| compound | system | theory | remark | result |
|---|---|---|---|---|
| amorphous In-Ga oxide (In:Ga = 3:1) | O atom (bonded to 3 In; 3.05 Å from the defect) at interstitial H (charge -1; as H on metal; nearest metals Ga at 1.7 Å, In at 1.7 Å, Ga at 2.6 Å, In at 2.9 Å and In at 3.4 Å) | LAK on r2SCAN geometries | such values missed their lab check; a learned potential made the glass; usually not the lowest form at this charge; includes a lasting rearrangement of the glass | quadrupole coupling C_Q of ¹⁷O 4.69 MHz |
| amorphous InGaZnO_x (In/Ga/Zn molar ratio 10/1/1) | O atom (bonded to 4 In at 2.18 to 2.31 Å), quenched sample no. 1, free of defects | HSE06 on r2SCAN geometries | such values missed their lab check; a learned potential made the glass | quadrupole coupling C_Q of ¹⁷O 1.38 MHz |
| a-In-Ga-O (cation ratio In:Ga = 2:1) | O atom (bonded to 3 In; 3.74 Å from the defect) at interstitial H (charge -1; as a hydroxyl; nearest metals Ga at 2.3 Å, In at 2.6 Å, Ga at 2.7 Å, In at 3.0 Å and Ga at 3.5 Å) | r2SCAN | such values missed their lab check; a learned potential made the glass; it may ionize in a larger cell; metals trap two of the electrons, and in HSE06 such forms are almost never as stable as charge +1; includes a lasting rearrangement of the glass; the sign means little, as η is near 1 | quadrupole coupling C_Q of ¹⁷O -5.13 MHz; field-gradient asymmetry η 0.95 |
| amorphous InGaZnO4 of low density (5.53 g/cm³) | O atom (bonded to 2 In and 2 Zn; 3.11 Å from the defect) at interstitial H (charge -1; as a hydroxyl; nearest metals In at 2.5 Å, In at 2.7 Å, Zn at 2.7 Å, In at 2.7 Å and In at 2.9 Å) | LAK on r2SCAN geometries | such values missed their lab check; a learned potential made the glass; metals trap two of the electrons, and in HSE06 such forms are almost never as stable as charge +1; includes a lasting rearrangement of the glass; the sign means little, as η is near 1 | quadrupole coupling C_Q of ¹⁷O 2.12 MHz |